{"compound": "TiSi2", "space_group": "Fddd", "system": "Cl migration by the interstitial mechanism, at rest Cl takes a site of Si and pushes that atom out, at the highest saddle for diffusion in three dimensions, Cl next to 4 Si and 4 Ti, host Si displaced off the lattice sites", "method": "r2SCAN", "remark": "rough, from a coarse k-mesh", "relaxation volume [Å³]": 24.3}
{"compound": "SiH₂Br* → SiH₂* + Br* on Si-terminated TiSi(210) (b < c < a)", "method": "r2SCAN+rVV10//rev-vdW-DF2", "remark": "not checked against measurements", "reaction energy (each species adsorbed separately) [eV]": -0.14}
{"compound": "low-density amorphous InGaZnO₄ (5.24 g/cm³)", "system": "In atom (neighbours O at 2.06, 2.11, 2.11, 2.17 and 2.36 Å; nearest metal Zn at 3.01 Å), defect-free, quenched sample 3", "method": "r2SCAN", "remark": "not checked against measurements; a learned potential made the glass", "initial-state In 1s binding-energy shift (relative to its element's mean in the defect-free film) [eV]": -0.17}
{"compound": "VCl₂I + Cl channel of gas-phase VCl₃I dissociation", "method": "ωB97M-V//ωB97X-D3(BJ)", "remark": "not checked against measurements; unsure, as CCSD(T) disagrees", "bond dissociation energy at 0 K [eV]": 2.86}
{"compound": "the gas-phase reaction SnH3F → SnH2F + H", "method": "a collision-limit estimate on r2SCAN-D4//PBE0-D3(BJ)", "remark": "not checked against measurements", "log10 of an upper bound on the high-pressure rate constant in s⁻¹ (200 °C)": -16.1, "log10 of an upper bound on the high-pressure rate constant in s⁻¹ (300 °C)": -10.3, "log10 of an upper bound on the high-pressure rate constant in s⁻¹ (400 °C)": -6.2}
{"compound": "the reaction Rh(EtCp)(CO)* → Rh(EtCp)* + CO* on Rh(111)", "method": "harmonic transition-state theory on rev-vdW-DF2", "remark": "this method missed its lab check on barriers", "log10 of the forward rate constant in s⁻¹ (200 °C)": 11.5, "log10 of the forward rate constant in s⁻¹ (300 °C)": 11.7, "log10 of the forward rate constant in s⁻¹ (400 °C)": 11.9, "log10 of the backward rate constant in s⁻¹ (300 °C, per site at unit coverages)": 10.9}
{"compound": "the gas-phase dissociation Mo(NtBu)H → Mo(NtBu) + H", "method": "r2SCAN-D4//ωB97X-D3(BJ)", "remark": "not checked against measurements; a ground state's spin is unsure", "bond dissociation energy at 0 K [eV]": 3.37}
{"compound": "bare W(110) surface", "system": "bis(tert-butylimido)bis(dimethylamido)molybdenum adsorbed on a full inhibitor layer of acetic acid (bound by AcOH → C2H3O2* + ½ H2; 7.4 per nm²), 1.48 nm² cell", "method": "optB88-vdW//r2SCAN+rVV10", "remark": "not checked against measurements", "molecular adsorption energy (negative if bound) [eV]": -0.90}
{"compound": "wurtzite BeO", "system": "Mg incorporated on the Be sublattice, neutral", "method": "PBEsol", "on-site force constant of Mg (softest direction) [eV/Å²]": 19.0, "on-site force constant of Mg (intermediate direction) [eV/Å²]": 22.3, "on-site force constant of Mg (stiffest direction) [eV/Å²]": 22.3}
{"compound": "Cl₂ on Si(111) whose top Si atoms each carry one H", "system": "coverage 0.87 per nm², reacted: split into 2 × Cl (on Si), 1 Cl-Cl bond opened", "method": "rev-vdW-DF2//r2SCAN+rVV10", "remark": "not checked against measurements; other products may be lower", "reactive adsorption energy from the gas (negative if exothermic) [eV]": -2.36}
{"compound": "2H-MoS2", "space_group": "P63/mmc", "system": "interstitial Al", "method": "G₀W₀@r2SCAN + r2SCAN+rVV10 relaxation energies", "remark": "a lower state may be missing; not converged with the cell's size; not checked against measurements", "transition level above valence band (+2/+1) [eV]": 0.24}
{"compound": "amorphous multicomponent oxide with In, Ga and Zn cations in a mole ratio of 3:1:2", "system": "O atom (bonded to 3 In and 1 Zn; 3.14 Å from the defect) at an O vacancy (charge +2; the missing O was bonded to 2 In and 1 Ga; nearest metals Ga at 2.4 Å, In at 2.6 Å, Ga at 3.2 Å, In at 3.3 Å and Zn at 3.4 Å)", "method": "r2SCAN", "remark": "such values missed their lab check; a learned potential made the glass; the sign means little, as η is near 1", "quadrupole coupling C_Q of ¹⁷O [MHz]": -2.97, "field-gradient asymmetry η": 0.93}
{"compound": "perovskite-phase SrSnO₃", "system": "(111) film at +2% biaxial strain, space group P21/c, pseudocubic axes a ≤ b ≤ c", "method": "LDA", "remark": "not checked against measurements", "lattice constant a [Å]": 4.035, "lattice constant b [Å]": 4.035, "lattice constant c [Å]": 4.043, "volume per formula unit [Å³]": 65.76, "mean bond angle at the anions that join octahedra [degrees]": 155.6, "largest deviation of a cell angle from 90° [degrees]": 1.5}
{"compound": "amorphous multicomponent oxide with In, Ga and Zn cations in a mole ratio of 5:1:6", "system": "O atom (neighbours Zn at 2.02 Å (which has 4 O), In at 2.14 Å (5 O), Zn at 2.24 Å (5 O), In at 2.36 Å (6 O)), defect-free, quenched sample 4, 1 eV broadening, energy scale calibrated to ZnO's measured peak", "method": "r2SCAN with a full core hole", "remark": "such values missed their lab check; a learned potential made the glass", "onset of the O K-edge absorption (where the cross-section reaches 0.25 Mb) [eV]": 531.27, "centroid of the O K-edge absorption (over 528 to 548 eV) [eV]": 537.82, "peak energy of the O K-edge absorption (1st of 2 peaks) [eV]": 532.9, "peak energy of the O K-edge absorption (2nd of 2 peaks) [eV]": 535.6}
{"compound": "a shorted capacitor of tetragonal (P4mm) PbTiO3 (001) between V(001) electrodes", "system": "16 cation planes thick, ending in TiO2 below and PbO above, bcc V strained to fit the film, abrupt single-domain model, polarized away from the top interface", "method": "r2SCAN+rVV10", "remark": "the same calculation in HSE06 missed its lab check; the electrode is strained by up to 7.9%; sensitive to the k-mesh; carriers spilled into the film in r2SCAN+rVV10, so barriers and fields reflect a pinned band edge, not the interface", "electron barrier (interface that the polarization points away from) [eV]": 0.00, "electron barrier (interface that the polarization points toward) [eV]": -0.27, "hole barrier (interface that the polarization points away from) [eV]": 2.01, "hole barrier (interface that the polarization points toward) [eV]": 2.28}
{"compound": "Ir", "space_group": "Fm3̄m", "system": "substrate-free layer, 3 nm thick, parallel to the (110) plane, 22 atomic layers, 300 K, current along [1-10], by projection on atomic spheres", "method": "r2SCAN", "share of the ballistic conductance (layer 1 from the top) [%]": 6.6, "share of the ballistic conductance (layer 2 from the top) [%]": 5.4, "share of the ballistic conductance (layer 3 from the top) [%]": 3.9, "share of the ballistic conductance (layer 4 from the top) [%]": 4.1, "share of the ballistic conductance (layer 5 from the top) [%]": 4.2, "share of the ballistic conductance (layer 6 from the top) [%]": 4.1}